AsCuSr (P-6m2, no. 187); DFT (r2SCAN); density of states within about 0.4 eV of the Fermi energy: 0.198 states/eV per atom